DFT results

- Cu$_2$InAlSe$_4$ in I$\bar{4}$2m, tetragonal: vdW-DF2 (remark: doubtful: it includes the strain energy of another functional's geometry) formation energy -0.51 eV per atom